Computed values

| Crystal | Space group | Functional | ΔH_f [eV per atom] |
|---|---|---|---|
| Sc₃HfAg₄ | P4/mmm | r2SCAN+SOC | -0.18 |